Formula, Symmetry, Functional, Result
EuYbI₄, No. 10, r²SCAN+rVV10, Eu-site Vzz -1.86 ×10²¹ V/m²; η of the EFG at Eu 0.46; Eu NQCC (absolute value) 40.7 MHz; Eu NQR frequency ν_NQR (highest line) 11.8 MHz
double perovskite Ba₂CaTeO₆, -, r²SCAN + SOC, spin-orbit split-off energy 0.018 eV; spin-splitting energy ΔE (VB) 0.00 meV; k-linear spin-splitting coefficient of the valence band 0.00 eV Å; CB spin splitting 0.00 meV; conduction band spin splitting parameter αc 0.00 eV Å
LaRh2Si, Cmcm, DFT-r2SCAN, reflectance dip wavelength 410 nm; reflectance at the dip 47 %
Rh3Al, P63/mmc, DFT-r2SCAN, ε1 at 633 nm -15; ε2 at 633 nm 33
LaPuN₂, No. 166, DFT-r2SCAN, formation enthalpy -1.5 eV/atom
Pt₂Cu₅Au₂, No. 12, DFT-r2SCAN, shear modulus 50.1 GPa; modulus of elasticity 138 GPa; Poisson's ratio 0.37; density ρ 14.8 g/cc; bulk modulus −V(∂P/∂V) 182 GPa; elastic anisotropy index Aᵁ 1.1
Na₄Ce₃BiS₈, No. 166, DFT-r2SCAN, magnitude of the spin contribution to the cerium magnetic moment in the presence of SOC 0.98 μB; spin contribution to the total magnetic moment with SOC 0.99 μB per formula unit
CuSn₃As₄, No. 31, r²SCAN+rVV10, Fermi-level DOS including spin-orbit effects 0.28 per eV per atom
MnTi₂SbO₈, No. 65, r²SCAN+U, net magnetization 0.0 Bohr magnetons per atom
BaP₃, No. 14, r²SCAN+rVV10, pressure derivative of the band gap -46.6 meV/GPa; calculated V(dE_g/dV) 2.07 eV; calculated rate of change of the minimum vertical gap with the natural logarithm of volume 2.01 eV; bulk modulus −V(∂P/∂V) 44.5 GPa
Y₂Pd₃Au₃, No. 155, DFT-r2SCAN, 4d orbital population per Y atom (occupied states) 2.1; centroid of the occupied Y 4d PDOS (EF = 0) -2.96 eV; 4d orbital population per Pd atom (occupied states) 9.4; centroid of the occupied Pd 4d PDOS (EF = 0) -2.57 eV; 5d orbital population per Au atom (occupied states) 9.6; centroid of the occupied Au 5d PDOS (EF = 0) -4.71 eV
LaCuTe₂, No. 10, r²SCAN+rVV10 shifted to the HSE06 gap, refractive index at 589 nm nearly normal to the bc plane 3.88; principal refractive index at 589 nm (axis inclined 9° to c) 4.03; refractive index for 589 nm light polarised parallel to the b-axis 4.16
Sr2FeO3, Immm, r²SCAN+U, distance to the convex hull 6 meV per atom; density ρ 5.15 g/cc
La₂ZnN₂, No. 139, DFT-r2SCAN, C11 177 GPa; C12 81.2 GPa; C13 65.3 GPa; C33 177 GPa; C44 67.9 GPa; C66 77.8 GPa
Ca3P14, P21/c, DFT-r2SCAN, density ρ 2.38 g/cc
Zn₂(SO₃)(SO₄), No. 2, DFT-r2SCAN, C44 36.0 GPa; C55 35.9 GPa; C66 25.4 GPa; C14 2.7 GPa; C15 4.0 GPa; C16 -11.8 GPa